Simulation summary

When the (111) facet of FeB (Cmcm, orthorhombic) is calculated with DFT (r2SCAN), the Ead of H using r²SCAN is -0.43 eV, the ΔE_ads(CH₃) at the r²SCAN level is 0.13 eV and the difference in adsorption energy (H minus CH₃) at the r2SCAN level is -0.57 eV. We ran DFT (r2SCAN) on the (100) facet of Ta₅Nb₂Te (P2₁/c, monoclinic) (slab: large) and found that its Ead of H using r²SCAN is -0.59 eV, its Ead of Cl using r²SCAN is -0.99 eV and its r2SCAN-calculated ΔΔE_ads(H − Cl) is 0.40 eV. We ran DFT (r2SCAN) on Ni₁₂Zn₉Sn₂Ge (P-3m1, trigonal) and found that its Ead of H using r²SCAN is -0.68 eV, its Ead of O using r²SCAN is 0.06 eV and its r2SCAN-calculated ΔΔE_ads(H − O) is -0.73 eV. We ran DFT (r2SCAN) on the (0001) facet of BaCu (P6₃/mmc, hexagonal) (slab: large) and found that its Ead of H using r²SCAN is -0.58 eV, its ΔE_ads(CH₃) at the r²SCAN level is 0.14 eV and its difference in adsorption energy (H minus CH₃) at the r2SCAN level is -0.72 eV. We ran DFT (r2SCAN) on the (110) facet of ε-Ti₂N (P4₂/mnm, tetragonal) and found that its Ead of H using r²SCAN is -1.30 eV. When the (001) facet of orthorhombic Ba₂LaCu₃O₇ is calculated with DFT (r2SCAN), the Ead of H using r²SCAN is -1.75 eV, the ΔE_ads(CH₃) at the r²SCAN level is -0.30 eV and the difference in adsorption energy (H minus CH₃) at the r2SCAN level is -1.45 eV. When the (001) surface of Ni2Pt3 (P-1) (slab: large) is calculated with DFT (r2SCAN), the Ead of H using r²SCAN is -0.36 eV, the Ead of S using r²SCAN is -1.02 eV and the r2SCAN-calculated ΔΔE_ads(H − S) is 0.67 eV. When the (100) surface of Ni8H7 (Fm-3m) is calculated with DFT (r2SCAN), the Ead of H using r²SCAN is -0.80 eV. We ran DFT (r2SCAN) on the (001) facet of ZrSiO (P4/nmm, tetragonal) (slab: large) and found that its Ead of H using r²SCAN is -0.78 eV. We ran DFT (r2SCAN) on the (001) facet of YMnGe (P4/nmm, tetragonal) (slab: large) and found that its Ead of H using r²SCAN is -0.68 eV, its Ead of N using r²SCAN is -1.00 eV and its r2SCAN-calculated ΔΔE_ads(H − N) is 0.31 eV. We ran DFT (r2SCAN) on the (001) facet of Ta₂Si₃As (P2₁/m, monoclinic) and found that its Ead of H using r²SCAN is -0.52 eV, its Ead of S using r²SCAN is -1.61 eV and its r2SCAN-calculated ΔΔE_ads(H − S) is 1.09 eV. We ran DFT (r2SCAN) on the (310) facet of Ta₄N₅ (I4/m, tetragonal) (slab: large) and found that its Ead of H using r²SCAN is -0.09 eV. When the (10-10) facet of Pt₂B (P6₃/mmc, hexagonal) (slab: large) is calculated with DFT (r2SCAN), the Ead of H using r²SCAN is -0.41 eV, the ΔE_ads(CH₃) at the r²SCAN level is -0.18 eV and the difference in adsorption energy (H minus CH₃) at the r2SCAN level is -0.22 eV. We ran DFT (r2SCAN) on the (111) surface of Li3YAu12 (Im-3m) (slab: large) and found that its Ead of H using r²SCAN is 0.02 eV, its Ead of S using r²SCAN is -1.16 eV and its r2SCAN-calculated ΔΔE_ads(H − S) is 1.18 eV. We ran DFT (r2SCAN) on Hg5Ga16Ge3As24 (Pmm2) (slab: large) and found that its Ead of H using r²SCAN is -0.57 eV.